{"formula": "non-crystalline Ga-Zn oxide of metal composition Ga:Zn = 1:5", "case": "Zn atom (bonded to 4 O; 3.04 Å from the defect) at interstitial H (charge -1; as H on metal; nearest metals Zn at 1.6 Å, Zn at 1.8 Å, Zn at 3.0 Å, Zn at 3.0 Å and Zn at 3.2 Å)", "xc": "r²SCAN", "remark": "not checked against measurements; a learned potential made the glass; usually not the lowest form at this charge; without the cell's charged background, about 0.2 eV higher per unit of positive charge; with the core hole its sign may differ", "initial-state ΔBE(Zn 1s) vs. the Zn mean in the defect-free film [eV]": -0.35, "initial-state Zn 1s core-level binding energy shift relative to the same atom in the defect-free structure [eV]": -0.15}
{"formula": "amorphous multicomponent oxide with In, Ga and Zn cations in a mole ratio of 2:1:3", "case": "Zn atom (bonded to 5 O at 1.99 to 2.22 Å), defect-free, quenched sample 3", "xc": "r²SCAN", "remark": "such values missed their lab check; a learned potential made the glass", "QCC C_Q for Zn-67 [MHz]": 10.0, "ηQ": 0.52}
{"formula": "elementary step CH3OH* → CH3O* + H* on N(CH3)2-covered Mo(110) with 4.5 preadsorbed N(CH3)2 per nm²", "case": "1.12 nm² cell", "xc": "RPBE//rev-vdW-DF2", "remark": "the layer rearranges into a higher form than its reference, and a lower one may exist; the reactant is unbound in this method, so this means little", "Ea from the adsorbed reactant [eV]": 0.84}
{"formula": "bare Si(001)-2×1", "case": "band of the antisymmetric C-H stretch of CH3 bonded to Ge (2 modes per cell) at the reacting site after the step GeH3CH3(g) → GeH2CH3* + H* (at the two atoms of one dimer (bare Si and bare Si)), 2.4 nm² cell", "xc": "rev-vdW-DF2", "remark": "not checked against measurements; the product may have lower forms", "IR intensity per cell from the dynamic dipole normal to the surface [km/mol]": 2.8}
{"formula": "an SnS-type monolayer of PbSnS2 (Sn and S above, Pb and S below)", "case": "relaxed from a polar start", "xc": "GGA-PBEsol", "remark": "not checked against measurements", "VBM energy with the top-side vacuum level set to zero [eV]": -4.641, "energy of the conduction band bottom with the top-side vacuum level set to zero [eV]": -3.364}
{"formula": "sphalerite zinc selenide", "case": "substitutional nitrogen impurity at the selenium site (N_{Se}), charge -1, atom: Zn with 1 N at 1.96 Å and 3 Se at 2.55 Å, 2.0 Å from the defect", "xc": "HSE06 ΔSCF on r2SCAN geometries", "remark": "such values missed their lab check, which had only other elements", "Zn 2p core-level binding energy shift from the defect-free crystal [eV]": -0.70}
{"formula": "3C-silicon carbide", "case": "substitutional copper impurity at the silicon site (Cu_{Si}), 3C polytype, charge -1, spin 1, about C3v symmetry, nucleus: Cu with 4 C at 1.99 to 2.02 Å, part of the defect and with the most spin", "xc": "r2SCAN on HSE06 geometries", "remark": "transition-metal guests' couplings missed their lab check; the orbital term is left out, and may be large", "anisotropic part (A∥ − A_iso)/2 of the ⁶³Cu hyperfine interaction [MHz]": -46.2}
{"formula": "clean Cu(111) surface", "case": "Cl atom (bonded to W) of intact adsorbed WCl5, coverage 1.14 per nm²", "xc": "RPBE ΔSCF on r2SCAN+rVV10 geometries", "remark": "its lab check passed, but had no case like this; may be in another magnetic state; a charge-transfer final state, so the main line may lie higher", "EB(Cl 2p3/2) (EF = 0, calibrated to one experimental line) [eV]": 197.36}
{"formula": "ruthenium", "sg": "Fm-3m", "case": "in compression along [100], other stresses relaxed", "xc": "r²SCAN", "remark": "run without spin, though a magnetic state lies lower at the highest stress; past the first instability in r2SCAN", "ΔV/V0 at a compressive strain of 16% [%]": -2.3}
{"formula": "aqueous conversion of [Zr(H3SiO4)(OH)2(H2O)3]⁺ (distorted octahedral, singlet, ligand bound by 1 O, protonated at O ×3) to [Zr(H3SiO4)(OH)2(H2O)5]⁺ (dodecahedral, singlet, ligand bound by 1 O, protonated at O ×3)", "case": "balanced by liquid water; ligand, in any protonation state: silicate", "xc": "r2SCAN-D4/SMD//B3LYP-D4 with no outer waters", "remark": "not checked against measurements", "standard ΔG at 25 °C [kJ/mol]": 36.7}
{"formula": "low-density non-crystalline InGaZnO4 (mass density 5.53 g/cm³)", "case": "In atom (neighbours O at 2.05, 2.18, 2.20 and 2.31 Å; nearest metal Zn at 3.04 Å; 1.93 Å from the defect) with the most spin in its sphere at an O vacancy with one H 2.4 Å away (charge 0; as H on metal; the missing O was bonded to 2 In and 1 Zn; the metals nearest to the vacant site are In at 1.9 Å, In at 2.3 Å, Zn at 2.4 Å, In at 3.2 Å and Zn at 3.3 Å)", "xc": "r²SCAN", "remark": "a learned potential made the glass; this form is never the stable one in HSE06", "s contribution to the local spin moment in the PAW sphere [electrons]": 0.150, "p component of the local spin magnetization in the PAW sphere [electrons]": 0.100, "d component of the site-projected spin magnetisation (PAW sphere) [electrons]": 0.003}
{"formula": "reaction Ir(Me-amd)(CO)2* → Ir(Me-amd)(CO)* + CO* on Ir(111) precovered with 11.2 Al per nm²", "case": "1.61 nm² cell, Me-amd: N,N'-dimethylacetamidinate", "xc": "RPBE//rev-vdW-DF2", "remark": "the barrier may be far too high, as the path may not begin at the reactant's lowest pose; the surface itself rearranges; the search may have missed a lower arrangement of the layer; it binds differently on the clean surface", "difference in gas-referenced transition-state energy between the covered and clean surfaces (covered − clean) [eV]": 0.27}